First-principles data

Q: What does r2SCAN molecular dynamics give for a recoiling O atom in HfO2 (monoclinic baddeleyite structure, axes a < b < c, β = 99°, bonded to 3 Hf, 192-atom cell at 0 K, kicked along [0.28 -0.91 -1], 45° from pointing at a bonded neighbour, on a line that passes 0.3 Å from the O atom 2.5 Å ahead)?
A: The maximum displacement of the primary knock-on atom after a recoil of 42.8 eV is 2.57 Å.

Q: What does r2SCAN molecular dynamics give for a primary knock-on nitrogen atom in boron nitride (hexagonal BN structure, bonded to 3 B, 192-atom cell at 0 K, at r2SCAN+rVV10's lattice, kicked about 3° off [0001], 88° from pointing at a bonded neighbour, on a line that passes 0.2 Å from the B atom 3.2 Å ahead)?
A: The maximum displacement of the primary knock-on atom after a recoil of 32.6 eV is 3.03 Å and the maximum displacement of the primary knock-on atom after a recoil of 35.7 eV is 3.10 Å.